Calculated properties

DFT-PBE run on CdTe finished: extraordinary minus ordinary refractive index = 0.000
PBE0@PBE run on sphalerite (ZnS) finished: calculated band-gap energy = 4.21 eV; vs experiment: band gap = 3.6 eV (β, 0 K)
HSEsol run on HSnPSe3, sheet finished: ionisation energy = 5.76 eV
DFT-PBEsol run on TaNb2P3 (space group P-3m1, #164) finished: calculated band-gap energy = 0.00 eV
Stillinger-Weber (force field) run on MoSSe, nanosheet, both in-plane lattice constants changed by +2% finished: E_strain = 9.263 meV per atom, average in-plane stress (tensile positive) = 2.365 N/m
r2SCAN+rVV10 run on TaInSe2 (space group P-6m2) finished: electronic density of states near the Fermi level (within about 0.2 eV) = 0.368 states/eV per atom, average Fermi velocity = 5.146 10⁵ m/s
DFT-PBEsol run on ZrNbO4 (space group P21/m, #11) finished: mass per unit volume = 6.407 g/cc, mean distance to the closest neighbouring atom = 2.043 angstrom, unit-cell edge length a = 6.132 angstrom, b lattice parameter = 3.541 angstrom, cell length c = 6.311 angstrom, lattice parameter β (conventional cell) = 110.2 degrees
PBE+U run on Sr2Cr2Ti4O13 (space group C2/m, #12) finished: V/N = 12.6 A^3/atom
hybrid DFT (HSE06) run on ordered AlP0.5Sb0.5 (space group R3m, #160) finished: calculated minimum direct energy gap = 1.079 eV
MS2 run on Cd2PCl, nanosheet, +2.4% in-plane uniaxial strain perpendicular to the shortest lattice vector (remark: doubtful) finished: electron affinity χ = 4.40 eV
DFT-PBEsol run on ordered PbHf0.5Zr0.5O3 (space group P4mm, #99), biaxial ε∥ = +1.6%, (110) plane finished: calculated band-gap energy = 2.12 eV
SevenNet-l3i5 (machine-learned potential) run on ordered CuIn0.5Ga0.5Te2 (space group I-4, #82) finished: E_form = -0.29 eV atom⁻¹
DFT-PBEsol run on Ga2AlInAsBi3 (space group Cm, #8), +2% strain along the [010] axis, no transverse cell relaxation (remark: doubtful) finished: electronic density of states near the Fermi level (within about 0.2 eV) = 0.077 states/eV per atom
MACE-MPA-0 (machine-learned potential) run on KLaNb2O6 (space group P4/mmm, #123) finished: bulk modulus K = 176 GPa
DFT-PBEsol run on Zr2TiN3 (space group P-3m1, #164) finished: unit-cell edge length a = 3.149 angstrom, cell length c = 7.680 angstrom, mass per unit volume = 6.859 g/cc, mean distance to the closest neighbouring atom = 2.207 angstrom, shortest Ti nearest-neighbour distance = 2.161 angstrom, first-shell Ti bond distance (max.) = 2.161 angstrom
DFT (r2SCAN) run on Ir (space group Fd-3m, #227) finished: lowest zone-center optical phonon frequency (negative if imaginary) = -132.5 cm-1
DFT-PBEsol run on ordered Ba0.5Sr0.5ZnOS (space group Amm2, #38), biaxial ε∥ = -2.25%, (001) plane finished: unit-cell edge length a = 5.818 angstrom, b lattice parameter = 3.765 angstrom, cell length c = 12.81 angstrom, mass per unit volume = 5.348 g/cc, mean distance to the closest neighbouring atom = 2.230 angstrom, shortest O nearest-neighbour distance = 1.962 angstrom
rev-vdW-DF2 run on ZrMoTe4 (space group P-6m2, #187) finished: V/N = 27.8 A^3/atom
EAM (force field) run on Fe6PtAg (space group P4/mmm, #123) finished: V/N = 12.8 A^3/atom
DFT-PBE run on Si3C5, nanosheet (remark: doubtful) finished: ionisation energy = 4.83 eV
MACE-MPA-0 (machine-learned potential) run on V4Nb2N3 (space group C2/m, #12) finished: V/N = 11.7 A^3/atom
DFT (LDA) run on ordered GaTe0.25Se0.5S0.25 (space group P3m1, #156) finished: bulk modulus K = 32 GPa
DFT-PBEsol run on ordered In0.5Ga0.5S, nanosheet, both in-plane lattice constants changed by -1.5% finished: mean distance to the closest neighbouring atom = 2.413 angstrom, thickness between the outermost atoms = 4.973 angstrom, shortest S nearest-neighbour distance = 2.353 angstrom, first-shell S bond distance (max.) = 2.472 angstrom
PET-MAD-S 1.6+D3(BJ) (machine-learned potential) run on MoAsBr (space group R3m, #160), at a pressure of 1 GPa (remark: without LO-TO splitting) finished: ω_max(Γ) = 319 cm-1